With optB88-vdW//r2SCAN+rVV10, we obtain for the reaction O-H* + WF6 → O-WF5* + HF at a full inhibitor layer of acetic acid (bound by AcOH + OH* → C2H3O2* + H2O; 3.4 per nm²) on amorphous SiO2 surface with an OH density of 4.1 nm⁻² (surface cell area 1.45 nm²) (remark: not checked against measurements; one patch of a glass that a learned potential made; the slab has a lower form) a TS energy relative to separated reactants of 1.40 eV, a transition-state energy relative to the adsorbed state of 1.91 eV, a ΔETS = ETS(with inhibitor) − ETS(without inhibitor), best site on each surface of 1.29 eV, a reaction energy before product desorption, relative to the separated reactants of 0.50 eV and a ΔE_rxn (separated reactants → separated products) of 0.76 eV.
Calculations on the reaction [C2H5O]* + HfCp(NMe2)3 → NMe2* + [C2H5O]Hf(C5H5)(NMe2)2 (HfCp(NMe2)3 = (cyclopentadienyl)tris(dimethylamido)hafnium) at a full inhibitor layer of ethanol (bound by EtOH → C2H5O* + ½ H2; 5.7 per nm²), less one molecule per cell, on bare Ru(0001) (1.57 nm² cell) with r2SCAN+rVV10 (remark: not checked against measurements; from a constrained structure, not a true saddle; the products lie above the transition state) yield a TS energy relative to separated reactants of 0.08 eV.
Calculations on the reaction [CH3O3S]* + HfCl4 → Cl* + [CH3O3S]HfCl3 at a full inhibitor layer of methanesulfonic acid (bound by MeSO3H + NH2* → CH3SO3* + NH3; 3.4 per nm²), less one molecule per cell, on amorphous Si3N4 with 4.3 NH2 and 4.3 NH per 100 Å² of surface (surface cell area 1.16 nm²) with HSE06-D3(BJ)//r2SCAN+rVV10 (remark: not checked against measurements; its edge-sharing tetrahedra may be unusually reactive; one patch of a glass that a learned potential made; the slab has a lower form) yield a TS energy relative to separated reactants of 0.58 eV, a transition-state energy relative to the adsorbed state of 1.92 eV, a reaction energy before product desorption, relative to the separated reactants of 0.16 eV and a ΔE_rxn (separated reactants → separated products) of 0.49 eV.
With optB88-vdW//r2SCAN+rVV10, we obtain for the reaction [C5H14NSi]* + SiH(NMe2)3 → NMe2* + [C5H14NSi]SiH(NMe2)2* (SiH(NMe2)3 = tris(dimethylamino)silane) at a full inhibitor layer of (dimethylamino)trimethylsilane (bound by SiMe3(NMe2) → SiC5H14N* + ½ H2; 2.0 per nm²) on bare (110) face of tungsten (surface cell area 1.48 nm²) (remark: not checked against measurements; from a constrained structure, not a true saddle) a TS energy relative to separated reactants of 3.31 eV and a transition-state energy relative to the adsorbed state of 4.18 eV.